First-principles data

GGA-PBEsol predicts that the (001) surface plane of TiMoSi<sub>4</sub> (C2/m, monoclinic) (14.1 Å slab) has a surface energy σ of 1.44 J/m2.
r2SCAN+SOC gives the (001) surface of Hf2Nb2C3 (C2/m) (16.0 Å film) (remark: doubtful: it includes the strain energy of another functional's geometry) a surface energy σ of 2.40 J/m2.
r2SCAN meta-GGA gives the (100) surface of Ca3N2 (C2/m) (12.1 Å film) a surface energy σ of 0.93 J/m2.
r2SCAN meta-GGA gives the (100) surface of SrScP (P4/nmm) (10.4 Å film) a surface energy σ of 0.85 J/m2.
MACE-MPA-0 (machine-learned potential) gives the (110) surface plane of MgYPdAg (F-43m, cubic) (12.0 Å slab) a surface energy σ of 0.81 J/m2.
BEEF-vdW gives the (010) surface plane of ordered PbS<sub>0.5</sub>Se<sub>0.5</sub> (Fmmm, orthorhombic) (15.0 Å slab) (remark: doubtful: it includes the strain energy of another functional's geometry) a surface energy σ of 0.26 J/m2.
HSE06 hybrid DFT predicts that the (001) surface of MnCu2Zn6 (C2/m) (11.3 Å film) (remark: not the ground state; doubtful: it includes the strain energy of another functional's geometry) has a surface energy σ of 1.10 J/m2.
DFT-LDA gives the (100) surface plane of TlGaSe<sub>2</sub> (I4/mcm, tetragonal) (4.0 Å slab) (remark: doubtful: it includes the strain energy of another functional's geometry) a surface energy σ of 0.32 J/m2.
r2SCAN+D3(BJ) predicts that the (11-20) surface plane of Cd<sub>4</sub>ZnSSe<sub>4</sub> (R3m, rhombohedral) (8.4 Å slab) (remark: doubtful: it includes the strain energy of another functional's geometry) has a surface energy σ of 0.47 J/m2.
GGA-PBEsol predicts that the (100) surface plane of YbNi<sub>2</sub>Si<sub>2</sub> (I4/mmm, tetragonal) (5.8 Å slab) has a surface energy σ of 1.86 J/m2.
GGA-PBEsol predicts that the (0001) surface plane of Mn<sub>2</sub>Ga<sub>2</sub>Sn (P-3m1, trigonal) (14.9 Å slab) has a surface energy σ of 1.71 J/m2.
HSE06 hybrid DFT predicts that the (010) surface plane of Nb<sub>3</sub>AsP<sub>2</sub> (Fdd2, orthorhombic) (10.7 Å slab) (remark: doubtful: it includes the strain energy of another functional's geometry) has a surface energy σ of 2.17 J/m2.